1. P substituting for Ni at the coincidence interface of Si-terminated NiSi2(111) with N-terminated TiN(111), substituting for Ni 2.3 Å from the interface plane, one solute atom per 0.88 nm², matched at 7:12 surface cells, rotated by 10.9°, TiN strained by -2.8% and -2.8%: r²SCAN (remark: not checked against measurements; an idealized interface, with no sites tried inside the TiN) segregation energy from a substitutional site in bulk NiSi2 (negative if bound) -1.80 eV
2. Co on the Ni site at the Σ11 (113)[1-10] symmetric tilt grain boundary in fluorite NiSi2, 0.72 nm² per solute atom: r²SCAN (remark: not checked against measurements) segregation energy from a substitutional site in bulk NiSi2 (negative if bound) (most stable site) 0.23 eV